Calculated properties

| compound | symmetry | method | result |
|---|---|---|---|
| BaF₁₂Nb₂ | P1 | r2SCAN shifted to the HSE06 gap | static refractive index n(0) 1.53; high-frequency dielectric constant ε∞ 2.33; RI at 589 nm 1.54; birefringence Δn at long wavelengths 0.040; birefringence at a wavelength of 589 nm 0.042; Abbe value 57 |
| Ni₃PdPt | C2/m | DFT-r2SCAN | average Ni Bader charge 0.20 e; average Pd Bader charge -0.15 e; average Pt Bader charge -0.44 e |
| CuIn₅La₆ | Cmmm | DFT-r2SCAN | La 5d projected DOS at the Fermi level (states/eV per La atom) 1.14; La 4f projected DOS at the Fermi level (states/eV per La atom) 0.081; Cu 3d projected DOS at the Fermi level (states/eV per Cu atom) 0.25; In 5s projected DOS at the Fermi level (states/eV per In atom) 0.029; In 5p projected DOS at the Fermi level (states/eV per In atom) 0.41 |
| CaCuO₃Sr | C2/m | DFT-r2SCAN | energy separation to the next valence band of the same spin 0.03 eV |
| BCs₃O₃ | Pbam | r2SCAN shifted to the HSE06 gap | index of refraction for a-polarized light (589 nm) 1.74; b-axis refractive index at 589 nm 1.75; nc(589 nm) 1.76 |
| Co₂FeLa | R-3m | DFT-r2SCAN | maximum spin moment within an atomic sphere 2.65 μ_B |
| AlCu₂Hf₂InNi₂ | P-4m2 | DFT-r2SCAN | ρ × λ (worst axis) 18.8 ×10⁻¹⁶ Ω m² |
| SeO2 | P42/mbc | r2SCAN+rVV10 | band gap pressure coefficient 19.7 meV/GPa; calculated slope of Eg versus the natural logarithm of volume -0.57 eV; calculated slope of the minimum direct gap vs. ln(V/V0) 1.48 eV; K 28.7 GPa |
| wurtzite-stannite Cu₂GeS₄Zn | - | DFT-r2SCAN | magnitude of e²qQ/h at the Zn site 3.28 MHz; highest Zn NQR frequency 0.951 MHz; electric field gradient Vzz at Ge 0.82 ×10²¹ V/m²; EFG asymmetry parameter η at the Ge site 0.06; magnitude of e²qQ/h at the Ge site 3.88 MHz; highest Ge NQR frequency 0.647 MHz |
| matteuccite (NaHSO₄·H₂O) | - | DFT-r2SCAN | electric field gradient Vzz at Na -1.00 ×10²¹ V/m²; EFG asymmetry parameter η at the Na site 0.42; magnitude of e²qQ/h at the Na site 2.52 MHz; highest Na NQR frequency 1.30 MHz; electric field gradient Vzz at S 5.64 ×10²¹ V/m²; EFG asymmetry parameter η at the S site 0.12 |
| K2TeSe3 | P21/c | r2SCAN+rVV10 | hole effective mass mh* at 10° from [001] 6.1 mₑ; hole effective mass at 10° from the a* axis 7.0 mₑ; b-axis hole effective mass 7.2 mₑ |
| Tl2AgCdBr5 | Cmc21 | r2SCAN+rVV10 | VBM-referenced center of mass of the occupied Cd 4d partial DOS -7.99 eV; number of 4p electrons per bromine atom in filled states 5.5; VBM-referenced center of mass of the occupied Br 4p partial DOS -2.24 eV |
| Co2NiPt | I-4m2 | DFT-r2SCAN | Co 3d projected DOS at the Fermi level (states/eV per Co atom) 0.74; Ni 3d projected DOS at the Fermi level (states/eV per Ni atom) 0.58; Pt 5d projected DOS at the Fermi level (states/eV per Pt atom) 0.34 |
| C12H28O4P2PtS4 | P-1 | r2SCAN+rVV10 | mean atoms-in-molecules (AIM) basin volume for Pt 23.2 Å³; mean atoms-in-molecules (AIM) basin volume for H 7.0 Å³; mean atoms-in-molecules (AIM) basin volume for C 9.0 Å³; mean atoms-in-molecules (AIM) basin volume for P 6.5 Å³; mean atoms-in-molecules (AIM) basin volume for O 14.9 Å³; mean atoms-in-molecules (AIM) basin volume for S 29.4 Å³ |
| Ba₆FO₅ | C2/m | DFT-r2SCAN | elastic stiffness C11 115 GPa; elastic stiffness C12 46.7 GPa; elastic stiffness C13 50.9 GPa; elastic stiffness C22 115 GPa; elastic stiffness C23 50.8 GPa; elastic stiffness C33 112 GPa |
| CrRe2O8 | C2/m | r2SCAN+U+rVV10 | effective mass of conduction electrons along a direction inclined 4° to the reciprocal lattice vector a* 0.59 mₑ; conduction-band effective mass along b 1.2 mₑ; electron m* at 4° relative to the c axis 3.2 mₑ |